First-principles data

Q: What does DFT (LDA) give for NiPd₃Pt₄Si₄ (I4̄2m) (remark: doubtful: it includes the strain energy of another functional's geometry)?
A: The enthalpy of formation is -0.65 eV per atom.

Task: estimate the DFT-PBEsol result for BiCo (P6₃/mmc).
Answer: Debye temperature (elastic) 280.1 K

Q: What does DFT-PBEsol give for Al₃GaNP₃ (Pmm2)?
A: The minimum optical phonon frequency ω_min at the Γ point (imaginary modes negative) is 89.78 cm⁻¹.

Task: estimate the DFT-HSE06 result for Al₇Ba₂Si (P4̄m2).
Answer: enthalpy of formation -0.26 eV per atom